DFT results

Mo<sub>3</sub>W<sub>4</sub> (Fmm2), under biaxial strain of -0.5% in the (001) plane by GGA-PBE => mean density of states in a window of roughly ±0.2 eV centred on E<sub>F</sub> 0.533 states/eV per atom
VScSi<sub>2</sub> (Pmc2<sub>1</sub>), +4.5% strain applied along the [001] axis by r²SCAN => mean density of states in a window of roughly ±0.2 eV centred on E<sub>F</sub> 0.366 states/eV per atom